[DFT (PBEsol)] Pd2B (Pnnm), Li substituting for Pd, 1 in 16: density of states within about 0.4 eV of the Fermi level = 0.261 states/eV per atom
[DFT (r2SCAN)] SnSi3C2Ge2 (P3m1): density of states within about 0.4 eV of the Fermi level = 0.094 states/eV per atom
[DFT (PBEsol)] Ti6In2N (P4/mmm): density of states within about 0.4 eV of the Fermi level = 1.149 states/eV per atom
[hybrid DFT (HSE06)] MgY3Ni8 intermetallic (Cm), neutral Y vacancy (V(Y)) (next to 3 Mg, 12 Ni and 1 Y), 36-atom simulation cell: density of states within about 0.4 eV of the Fermi level = 0.563 states/eV per atom
[hybrid DFT (HSE06)] NaCl-type HgS: density of states within about 0.4 eV of the Fermi level = 0.301 states/eV per atom
[DFT (PBEsol)] yttrium scandium nitride Y3Sc5N8 (Cm), C incorporated on the N sublattice (C(N)) (site 4 of 8), substitution level 1/16: density of states within about 0.4 eV of the Fermi level = 0.181 states/eV per atom
[MN15-L] calcium aluminum fluoride CaAlF6 (Fm-3m): density of states within about 0.4 eV of the Fermi level = 1.027 states/eV per atom
[DFT (PBEsol)] MnAu5Al (P4/mmm): density of states within about 0.4 eV of the Fermi level = 0.416 states/eV per atom, spin polarisation near the Fermi level = -22.27 %, largest spin moment on one atom = 4.102 μB, orbital moment of the most magnetic element = -0.019 μB
[PBEsol+D4] NaCl-type NpN, neutral Np vacancy (V(Np)), 32-atom simulation cell: density of states within about 0.4 eV of the Fermi level = 1.960 states/eV per atom, spin polarisation near the Fermi level = 68.56 %, largest spin moment on one atom = 2.346 μB
[r2SCAN-L] BaZnGa2Al intermetallic (I-4m2), neutral Al-on-Zn antisite defect (Al(Zn)), 25-atom simulation cell: density of states within about 0.4 eV of the Fermi level = 0.302 states/eV per atom
[DFT (PBEsol)] Nb4SiC2P (P-6m2), As incorporated on the Si sublattice (As(Si)), substitution level 1/4: density of states within about 0.4 eV of the Fermi level = 0.338 states/eV per atom
[DFT (r2SCAN)] La4Pt3Cu intermetallic (Pmm2): density of states within about 0.4 eV of the Fermi level = 0.775 states/eV per atom
[DFT (LDA)] uranium tungsten boride UWB4 (Cmmm), neutral W vacancy (V(W)), 24-atom simulation cell: density of states within about 0.4 eV of the Fermi level = 0.845 states/eV per atom, largest spin moment on one atom = 0.000 μB
[r2SCAN+rVV10] tantalum silicide TaSi2 (P3_212), Ir incorporated on the Ta sublattice (Ir(Ta)), substitution level 1/9: density of states within about 0.4 eV of the Fermi level = 0.254 states/eV per atom
[r2SCAN+SOC] ScHfAl4 (F-43m), neutral Sc-on-Al antisite, 48-atom cell: density of states within about 0.4 eV of the Fermi level = 0.432 states/eV per atom
[DFT (r2SCAN)] calcium palladium aluminum germanide Ca2Pd4AlGe3 (P-4m2), neutral Pd vacancy (V(Pd)) (site 3 of 3), 30-atom simulation cell: density of states within about 0.4 eV of the Fermi level = 0.483 states/eV per atom